Simulation summary

compound & symmetry & system & functional & remark & result \\
\hline
KBePO$_{4}$ & Pna2$_{1}$, orthorhombic & Cl$_{\mathrm{O}}$, site 4a at 0.25 0.04 0.23 & r2SCAN with HSE06 band edges & further charges may be stable & transition level (1+/1−) above E$_{v}$ 4.53 eV; transition level (1+/1−) below E$_{c}$ 2.68 eV \\
wurtzstannite Cu$_{2}$HgGeS$_{4}$ & - & Hg$_{\mathrm{Cu}}$ & r2SCAN with HSE06 band edges & further charges may be stable & donor level (1+/0) above E$_{v}$ 1.18 eV; donor ionization energy (1+/0) 0.01 eV \\
BaGeSi$_{3}$O$_{9}$ & P-6c2, hexagonal & H$_{\mathrm{i}}$ & r2SCAN with HSE06 band edges & - & transition level (1+/1−) above E$_{v}$ 4.26 eV; transition level (1+/1−) below E$_{c}$ 1.74 eV \\
β-Si3N4 & P63/m & P on Si's site next to a vacancy of Si & PBE0 & P_Si–v_Si(-5) may not be converged; P_Si–v_Si can rearrange into a lower defect & transition level (3−/5−) above E$_{v}$ 6.09 eV \\